Simulation summary

## Li$_{2}$Sr$_{2}$CTe(100) surface [Pmn2$_{1}$], d$_{slab}$ = 4.1 Å
DFT (PBEsol) results
surface energy: 0.45 J/m²

## chalcopyrite MgSiN$_{2}$(110) surface, d$_{slab}$ = 8.1 Å
AM05 results
remark: doubtful: it includes the strain energy of another functional's geometry
surface energy: 2.09 J/m²